Simulation summary

SrHf20Se12 (space group R-3m) by r²SCAN -> ΔH_f -1.0 eV per atom
RaGe (space group P212121) by HSE -> computed smallest direct gap 0.21 eV
C2 Li1 N4 Y1 (space group Pbcn) by r²SCAN+rVV10 -> density 2.86 g/cm^3, formation energy ΔE_cp relative to the most competing phases 20 meV/atom, E_coh 5.97 eV per atom
TaSiTe (space group P4/nmm), (001) surface by r²SCAN+rVV10 -> WF 4.3 eV
η-Zr4Ru2N, He_i center by r²SCAN (remark: in a cell of 28 atoms) -> He binding energy (one added atom) -3.04 eV, partial atomic volume of a single added He atom 3.5 Å³
Co1 Ga2 Ru1 (space group Fm-3m) by r²SCAN -> net magnetic moment μ 0.0 μ_B/atom
Cd1 N6 Sn3 Zn2 (space group P31m) by HSE -> computed bandgap energy 1.4 eV
O7 Pt2 Sc2 (space group Imma) by TASK -> excess of the minimum direct energy gap over E_g (DFT, TASK functional) 0.31 eV
As7 Cu3 Na1 O32 S1 Sr8 (space group P1) by r²SCAN+U (remark: the magnetic order is undecided) -> net magnetic moment μ 0.0 μ_B/atom
Ag2 Be1 S4 Sn1 (space group I-42m) by r²SCAN -> net magnetic moment μ 0.0 μ_B/atom
Hf1 I2 Se2 (space group C2/m) by r²SCAN+rVV10 -> ΔH_f -1.0 eV per atom
Hf26Nb2Mo4C19N13 (space group Pmmm) by r²SCAN -> G 190 GPa, E 460 GPa
Au1 B1 Ca1 F10 (space group P3) by r²SCAN+rVV10 -> computed bandgap energy 2.8 eV
LiSrCaMg2ScN4 (space group P21/m) by r²SCAN -> volume 14 Å3/atom
Al1 Fe2 O12 V3 (space group Cmcm) by r²SCAN+U -> compression modulus 107 GPa
Bi1 Ir1 Se1 (space group P213), (100) face by the study of adsorption in HSE06 (starting from r²SCAN+rVV10's structures) (remark: at this coverage) -> hydrogen adsorption energy calculated with the HSE06 hybrid functional -0.57 eV
Sr4Al6O12Te sodalite by r²SCAN -> G 39 GPa, E 101 GPa
Cu8 Gd1 Mg3 P1 Se12 Si4 Te3 (space group Pm) by r²SCAN (remark: the magnetic order is undecided) -> net magnetic moment μ 0.2 μ_B/atom
Rb2Cl (space group P-3m1) by r²SCAN+rVV10 -> net magnetic moment μ 0.0 μ_B/atom
Cr2TiO8 (space group P-3m1), (0001) surface by r²SCAN+rVV10 -> semilocal ionisation potential IP = E_vac − E_V 8.79 eV, semilocal EA 6.93 eV
In2 Ni1 Pt2 Te1 Zr3 (space group Imm2) by GGA-PBEsol -> volume 20 Å3/atom
As1 Li1 O6 Te1 (space group P312) by r²SCAN -> compression modulus 82 GPa
Cl4 Hg1 Na2 (space group Fd-3m) by G0W0 from r²SCAN -> bandgap calculated with G0W0 5.41 eV
Hf1 N2 Tm1 (space group Fd-3m) by r²SCAN -> density 12.53 g/cm^3, formation energy ΔE_cp relative to the most competing phases -10 meV/atom, DOS(E_F) 0.20 per eV per atom